* HfZrTiN3 (I4mm), +2.25% biaxial strain in the (100) plane, other dimensions held: PBE mean density of states in a window of roughly ±0.2 eV centred on EF 0.360 states/eV per atom
* trigonal Ge5Si2C (P3m1, No. 156): r²SCAN mean density of states in a window of roughly ±0.2 eV centred on EF 0.058 states/eV per atom
* calcite-type vanadium(III) borate: PBEsol mean density of states in a window of roughly ±0.2 eV centred on EF 0.420 states/eV per atom, spin polarization P close to the Fermi level 100 %, largest atomic spin magnetic moment 1.850 Bohr magnetons
* HfNb2TiC4 (R3m): LDA mean density of states in a window of roughly ±0.2 eV centred on EF 0.313 states/eV per atom
* MoNbS3Se (Pm): GFN1-xTB (tight binding) mean density of states in a window of roughly ±0.2 eV centred on EF 0.785 states/eV per atom, Voigt–Reuss–Hill shear modulus 29.52 GPa, VRH Young's modulus 75.69 GPa, polycrystalline Poisson's ratio ν (Hill average) 0.282
* CsMoH3 (Pm-3m): LAK (remark: doubtful) mean density of states in a window of roughly ±0.2 eV centred on EF 0.126 states/eV per atom, spin polarization P close to the Fermi level 32.32 %
* tetragonal ordered Zr0.5Ti0.5S2 (I-4m2, No. 119), (110) biaxial strain, ε = +1%: PBEsol (remark: doubtful) mean density of states in a window of roughly ±0.2 eV centred on EF 0.097 states/eV per atom
* rhombohedral Pb5Sb (R32, No. 155): PBE mean density of states in a window of roughly ±0.2 eV centred on EF 0.520 states/eV per atom